When Ba2AgO3 in Immm (no spin) is calculated with r²SCAN, the calculated electronic band gap is 0.00 eV.